Calculations on VTe₄ (P4/mcc, tetragonal) with HISS+SOC yield a calculated band gap of 0.00 eV.
Calculations on Cl_S (next to 1 Cu, 1 Hf and 2 Sc) in HfCuScS₄ (Imma, orthorhombic) (1 out of 16) with rVV10 (remark: doubtful: it includes the strain energy of another functional's geometry) yield a substitution energy of -0.17 eV.
With hybrid DFT (HSE06), we obtain for a 2D sheet of PtSnO₄ an ionization potential of 8.52 eV.
Calculations on Nb_Ta (next to 6 S) in WTaS₃Se (P1, triclinic) (1 out of 4) with rVV10 yield a density of states within about 0.4 eV of the Fermi level of 0.499 states/eV per atom.
With DFT (r2SCAN), we obtain for CdBaOPo (P6₃mc, hexagonal) a lattice constant a of 4.505 Å and a lattice constant c of 13.50 Å.
Calculations on Al₈Pt₄WRu (C2/m, monoclinic) with DFT (r2SCAN) yield a volume of 15.4 Å³ per atom.
Calculations on InMgLi₂ (Fm3̄m, cubic) with DFT-PBEsol yield a density of states within about 0.2 eV of the Fermi level of 0.303 states/eV per atom and a mean Fermi velocity of 9.999 10⁵ m/s.
With B3PW91, we obtain for Na_Ag in ordered AgAlS₁.₅Se₀.₅ (C2, monoclinic) (1 out of 8) a calculated widest gap near the Fermi level of 3.325 eV and a calculated gap between filled and empty levels of 3.325 eV.